r2SCAN predicts that an O atom (bonded to 2 In, 1 Ga and 1 Zn; 3.62 Å from the defect) at interstitial H (charge +1; as a hydroxyl; nearest metals In at 2.6 Å, In at 2.7 Å, Zn at 3.0 Å, Zn at 3.6 Å and Zn at 3.8 Å) in amorphous InGaZnO4 of low density (4.75 g/cm³) (remark: such values missed their lab check; a learned potential made the glass) has a ¹⁷O NMR quadrupolar coupling parameter C_Q of -4.15 MHz and a quadrupolar asymmetry of 0.77.